Calculated properties

CaPtCd [Pnma], r2SCAN structure, axes b < a < c by DFT-PBEsol => ballistic conductance per area (across the (111) plane) 0.443 ×10¹⁵ S/m²
acid attack by aqueous H3O⁺ on the silicon nitride model cluster Si(NH2)3-NHSi(NH2)3 with hydrolysis of its Si–N bond, associative attack at 1 molar etchant, with 3 more water molecules included explicitly by ωB97M-V/C-PCM//B3LYP-D4 (remark: this method missed its lab check) => Gibbs energy of the reactant complex relative to the separated reactants (25 °C) -41.2 kJ/mol, Gibbs energy of the first transition state relative to the separated reactants (Si-O forms, 25 °C) -6.4 kJ/mol, Gibbs energy of the first intermediate relative to the separated reactants (adduct, 25 °C) -33.6 kJ/mol, Gibbs energy of the second intermediate relative to the separated reactants (adduct, 25 °C) -55.9 kJ/mol, Gibbs energy of the third transition state relative to the separated reactants (H transfer, 25 °C) -43.3 kJ/mol, Gibbs energy of the third intermediate relative to the separated reactants (adduct, 25 °C) -84.6 kJ/mol
bare W(110), intact adsorbed RuO4, coverage 0.88 per nm² by r2SCAN on r2SCAN+rVV10 geometries (remark: partly dissociated, with a bond stretched by over 18%; at best metastable, as a reacted form is lower) => work function with the adsorbate 5.08 eV
non-crystalline Ga-Zn oxide of metal composition Ga:Zn = 5:1, O atom (neighbours Ga at 1.86 Å (which has 4 O), Zn at 1.94 Å (4 O), Ga at 2.03 Å (4 O); 2.26 Å from the defect) at an O vacancy holding two H (charge +1; as one H on metal and a hydroxyl; the missing O was bonded to 3 Ga; nearest metals Ga at 1.8 Å, Ga at 1.9 Å, Ga at 2.3 Å, Zn at 2.8 Å and Ga at 3.0 Å) by DFT (r2SCAN) (remark: not checked against measurements; a learned potential made the glass; this form is never the stable one in HSE06) => isotropic ¹⁷O hyperfine coupling -86.0 MHz, principal ¹⁷O hyperfine value (smallest in size) -72.0 MHz, principal ¹⁷O hyperfine value (middle in size) -73.0 MHz, principal ¹⁷O hyperfine value (largest in size) -112 MHz
reaction of [NbO(OH)3(H2O)2] with HSO4⁻ and H⁺ in water to give [Nb(SO4)(OH)3(H2O)2] and H2O, ligand, in any protonation state: sulfate by ωB97M-V/SMD//B3LYP-D4 with 12 explicit outer waters plus a DLPNO-CCSD(T) correction found without them (remark: not checked against measurements, and ωB97M-V/SMD's mean absolute error on binding constants is 1.8 log units) => log10 of the equilibrium constant at 25 °C 0.7
neutral Mg atom interacting with a neutral Te atom in vacuum, lowest state found, referenced to the free atoms by scalar-relativistic Hartree-Fock (remark: not checked against measurements; the basis may hold a barely bound electron too tightly) => interaction energy (0.4 Å apart) 2241.8 eV
β-gallium sesquioxide, complex formed by a native oxygen interstitial and a native oxygen interstitial, charge -2, atom: O with 1 O at 1.43 Å and 2 Ga at 1.89 to 2.10 Å, part of the defect by HSE06 ΔSCF on r2SCAN geometries (remark: such values missed their lab check) => core-level O 1s binding-energy shift (relative to the mean over O's sites in the perfect crystal) 0.44 eV
wurtzite gallium mononitride [P6_3mc], complex formed by a substitutional fluorine impurity at the nitrogen site and a gallium-site vacancy, net magnetization 2 μB (q = +1), 1 μB (q = 0) by hybrid DFT (HSE06) (remark: the spin is unsure; the carrier changes its orbital on the way; such barriers missed their lab check, and real ones can be far lower) => Marcus capture barrier (electron capture at charge +1) 1.14 eV, classical capture barrier from the configuration-coordinate curves (hole capture at charge 0) 0.41 eV, Marcus capture barrier (hole capture at charge 0) 0.15 eV